DFT results

MnFeCo5 in P2/m, no. 10 by MEAM (force field) → arithmetic mean of the Voigt and Reuss shear moduli 73.18 GPa, modulus of elasticity (Hill average) 194.1 GPa, ω_max(Γ) of the simulation cell 267.3 cm⁻¹, Mn2Co5–Fe2Co5 mixing energy (R-3m endmembers as reference) -6.184 meV per atom, ν_H 0.326, longitudinal acoustic velocity (polycrystalline average) 5.774 km/s
Fr3YLu2S6 in C2/m by HSE → arithmetic mean of the Voigt and Reuss shear moduli 27.55 GPa, modulus of elasticity (Hill average) 68.54 GPa, FrLuS2–FrYS2 mixing energy (R-3m endmembers as reference) 0.543 meV per atom, ν_H 0.244, longitudinal acoustic velocity (polycrystalline average) 3.628 km/s, polycrystalline shear wave velocity 2.111 km/s
Ta3NbW5 in Imm2, no. 44 by PET-OMat-S (machine-learned potential) → arithmetic mean of the Voigt and Reuss shear moduli 79.43 GPa, modulus of elasticity (Hill average) 214.5 GPa, ω_max(Γ) of the simulation cell 220.8 cm⁻¹, Nb4W5–Ta4W5 mixing energy (I4/mmm endmembers as reference) -0.446 meV per atom, ν_H 0.350, longitudinal acoustic velocity (polycrystalline average) 4.516 km/s
NaCdAs in F-43m by PET-MAD-S 1.6 (machine-learned potential) → arithmetic mean of the Voigt and Reuss shear moduli 26.36 GPa, modulus of elasticity (Hill average) 65.98 GPa, elastic constant C11 81.24 GPa, elastic constant C12 25.81 GPa, elastic constant C44 25.49 GPa, ν_H 0.252
Sn3P2Se6 in P-3, no. 147 by r²SCAN → arithmetic mean of the Voigt and Reuss shear moduli 11.10 GPa, modulus of elasticity (Hill average) 30.09 GPa, elastic constant C11 50.28 GPa, elastic constant C12 34.52 GPa, elastic constant C13 22.33 GPa, elastic constant C33 53.71 GPa
ordered Mg0.5Zn0.5Te in Pmn21, no. 31 by GGA-PBEsol → arithmetic mean of the Voigt and Reuss shear moduli 16.35 GPa, modulus of elasticity (Hill average) 43.49 GPa, ν_H 0.330, longitudinal acoustic velocity (polycrystalline average) 3.713 km/s, polycrystalline shear wave velocity 1.869 km/s, Debye temperature from elastic wave velocities 199.5 K
FeCoNi2 in P-3m1, no. 164 by SevenNet-0 (machine-learned potential) → arithmetic mean of the Voigt and Reuss shear moduli 74.74 GPa, modulus of elasticity (Hill average) 198.1 GPa, elastic constant C11 238.2 GPa, elastic constant C12 128.6 GPa, elastic constant C13 143.0 GPa, elastic constant C33 488.5 GPa
SrAu2ZnGa in I-4m2, no. 119 by PET-OMat-S (machine-learned potential) → arithmetic mean of the Voigt and Reuss shear moduli 11.88 GPa, modulus of elasticity (Hill average) 33.49 GPa, elastic constant C11 72.05 GPa, elastic constant C12 51.62 GPa, elastic constant C13 58.02 GPa, elastic constant C33 76.41 GPa
Ru2Ir2Co in R3m, no. 160 by MACE-MPA-0 (machine-learned potential) → arithmetic mean of the Voigt and Reuss shear moduli 195.0 GPa, modulus of elasticity (Hill average) 486.5 GPa, elastic constant C11 647.4 GPa, elastic constant C12 212.5 GPa, elastic constant C13 152.7 GPa, elastic constant C33 571.5 GPa
Na2LaSbTeS3 in Pm by r²SCAN → arithmetic mean of the Voigt and Reuss shear moduli 17.42 GPa, modulus of elasticity (Hill average) 45.12 GPa, ν_H 0.295, longitudinal acoustic velocity (polycrystalline average) 3.796 km/s, polycrystalline shear wave velocity 2.046 km/s, Debye temperature from elastic wave velocities 228.2 K
LaCu2P2 in P4/nmm, no. 129 by PET-MAD-S 1.6 (machine-learned potential) → arithmetic mean of the Voigt and Reuss shear moduli 38.16 GPa, modulus of elasticity (Hill average) 101.0 GPa, elastic constant C11 125.9 GPa, elastic constant C12 74.34 GPa, elastic constant C13 78.92 GPa, elastic constant C33 149.0 GPa
NiAu2Zn3 in P4/mmm, no. 123 by SevenNet-0 (machine-learned potential) (remark: doubtful: it relaxed to a cell whose proportions differ from the given one's by over 8%) → arithmetic mean of the Voigt and Reuss shear moduli 6.19 GPa, modulus of elasticity (Hill average) 18.26 GPa, elastic constant C11 127.5 GPa, elastic constant C12 116.7 GPa, elastic constant C13 118.1 GPa, elastic constant C33 131.2 GPa